DFT results

Formula; Symmetry; Method; Long-wavelength refractive index; High-frequency dielectric constant ε_∞; Refractive index at 589 nm; Δn(λ → ∞); Refractive-index anisotropy at 589 nm; Abbe number
Sr₂SiSe₂S₂; P2₁/m, no. 11; r2SCAN+rVV10 shifted to the HSE06 gap; 2.25; 5.04; 2.34; 0.085; 0.099; 19